Within RPBE, As diffusion along the Σ11 (113)[1-10] symmetric tilt grain boundary in fcc Ir (remark: the same calculation in r2SCAN missed its lab check; may depend on the cell's width) is found to have a total activation energy for diffusion along [33-2] of 3.02 eV, an activation energy difference relative to bulk diffusion, along the easiest direction of -0.51 eV and a Q_gb − Q_v + E_seg (minimum over directions, E_seg < 0 for segregation) of -1.27 eV. Within r²SCAN, Ge diffusion in bulk Ru (remark: this method missed its lab check) is found to have an activation energy of diffusion, E_a, with any defect formation energy included of 4.45 eV. Within r²SCAN, in-plane F diffusion in the Σ5 (210)/[001] symmetric tilt GB of BCC Mo (remark: this method missed its lab check) is found to have a total activation energy for diffusion along [001] of 0.56 eV, a total activation energy for diffusion along [1-20] of 1.79 eV, an activation energy difference relative to bulk diffusion, along the easiest direction of -0.01 eV and a Q_gb − Q_v + E_seg (minimum over directions, E_seg < 0 for segregation) of -2.69 eV. diffusion of Au along the fcc Rh Σ5 (210)[001] symmetric tilt GB was studied in GGA-PBEsol (remark: the same calculation in r2SCAN missed its lab check), where its total activation energy for diffusion along [001] equals 2.73 eV, its total activation energy for diffusion along [1-20] equals 2.92 eV, its activation energy difference relative to bulk diffusion, along the easiest direction equals -1.07 eV and its Q_gb − Q_v + E_seg (minimum over directions, E_seg < 0 for segregation) equals -1.83 eV.